DFT results

Formula & Space group & Case & Functional & Cauchy stress at 15% tensile strain [GPa] & Cauchy stress at 17.5% tensile strain [GPa] & Cauchy stress at 20% tensile strain [GPa] & Cauchy stress at 22.5% tensile strain [GPa] & Cauchy stress at 25% tensile strain [GPa] \\
\hline
Si3Ti5 & P63/mcm & Mn5Si3 prototype, [2-1-10] tensile loading, all other stresses zero & DFT-PBEsol & 25.8 & 27.8 & 28.7 & 28.2 & 25.8 \\